Calculated properties

formula, symmetry, theory, result
Ca16HfV15O48, "P-1, No. 2", r²SCAN+U, density 4.48 g/cm³; energy above competing phases 7 meV/atom
Li2Ga3SbO8, "R-3m, No. 166", r2SCAN, density 5.32 g/cm³; energy above competing phases 20 meV/atom; cohesive energy 4.67 eV/atom